Computed values

* Na2BaSi2O6 (space group P21): GW (G₀W₀@r2SCAN) calculated Eg (direct) 7.50 eV, Z_VBM 0.80, QP weight at the CBM 0.87, calculated energy gap including spin-orbit interaction 7.50 eV, calculated lowest direct bandgap including spin-orbit interaction 7.50 eV
* BaRh2Zn2 (space group I4/mmm): r²SCAN ħω_p (intraband, unscreened) 3.57 eV, lowest principal unscreened plasma frequency 3.04 eV, ħω of the lowest plasmon 10.33 eV, solar energy absorption of an opaque layer 47 %, luminous transmittance T_lum for a 10 nm thin film 29 %, width of the photon-energy range with hyperbolic dispersion 0.00 eV
* Na2MnCr2Se6 (space group C2/m, No. 12): r²SCAN density of states effective mass for electrons 1.6 m_0, conduction band effective density of states Nc at 300 K 4.9e+19 cm^-3, separation between the lowest conduction band and the next one of the same spin 0.27 eV, energy of the opposite-spin conduction band minimum above the CBM 0.90 eV, hole effective mass mp* 1.7 m_0, valence-band density-of-states effective mass 2.2 m_0
* Na3MnCl6 (space group P21/c): r2SCAN+U depth of the opposite-spin VBM below the overall VBM 0.51 eV, absolute difference between majority- and minority-spin CBM energies 2.61 eV
* C10H10CuN2O4 (space group P-1, No. 2): r2SCAN+rVV10 magnetization M 0.00 μB/atom
* Dy2MoO6 (dysprosium oxymolybdate) (space group C2/c, No. 15): HSE06 (remark: 4f levels left out) calculated VBM–CBM gap 3.35 eV
* KEuP4O12 (space group P21, No. 4): r²SCAN calculated VBM–CBM gap 0.66 eV
* YMn2O5 (space group Pbam): r2SCAN+U G 90.3 GPa, modulus of elasticity 231 GPa, ν 0.28, calculated density 5.28 g/cm^3, hydrostatic bulk modulus 169 GPa, universal elastic anisotropy index 0.36
* Mg8RhGa2 (space group C2/m, No. 12): r²SCAN G 30.5 GPa, modulus of elasticity 76.7 GPa, ν 0.26, calculated density 3.40 g/cm^3, hydrostatic bulk modulus 52.8 GPa, universal elastic anisotropy index 0.81
* Ni2Zn3 (space group R-3m): r²SCAN width of the photon-energy range with hyperbolic dispersion 0.00 eV, mean ε2 over 800–2500 nm (interband only, no Drude term) 36
* BaYInBr6 (space group P-31c, No. 163): r2SCAN+rVV10 barium electric field gradient (Vzz) 5.32 ×10²¹ V/m², Ba quadrupolar asymmetry parameter ηQ 0.00, absolute value of the nuclear quadrupole coupling constant of barium 30.4 MHz, max. NQR freq. (Ba) 15.2 MHz, yttrium electric field gradient (Vzz) 0.45 ×10²¹ V/m², Y quadrupolar asymmetry parameter ηQ 0.00
* Ca2YAg2 (space group P4/mbm): r²SCAN luminous transmittance T_lum for a 10 nm thin film 37 %, width of the photon-energy range with hyperbolic dispersion 0.00 eV, mean ε2 over 800–2500 nm (interband only, no Drude term) 41